trigonal Ca6As3BrCl2 (space group No. 157) by revPBE (remark: doubtful: it includes the strain energy of another functional's geometry) -> energy of mixing from Ca2AsCl and Ca2AsBr in the P3m1 structure 1.727 meV/atom